First-principles data

## cubic ZrWV$_{4}$ in F$\bar{4}$3m
HSE06 results
volume: 15.0 Å³/atom

## InGaSbAs in Pm
r²SCAN results
volume: 28.7 Å³/atom